DFT results

Formula & Space group & Method & Resistivity–mean free path product along the worst axis [×10⁻¹⁶ Ω m²] \\
\hline
GaLa$_2$Sb$_4$ & P$\bar{4}$m2 & r2SCAN+rVV10 & 161 \\
Nb2Ni2In & P4/mbm & r²SCAN & 30.2 \\
Mg2Zn & P6222 & r²SCAN & 16.3 \\
Ni$_7$Ba$_2$P$_4$ & Pmn2$_1$ & r²SCAN & 43.4 \\
Al$_2$CuRu & Cmme & r²SCAN & 22.5 \\
IrYLa$_2$Ca & P4/mmm & r²SCAN & 20.2 \\
Hf$_6$Ge$_2$B & P$\bar{6}$2m & r²SCAN & 43.4 \\
CoYLa & Cm & r²SCAN & 69.4 \\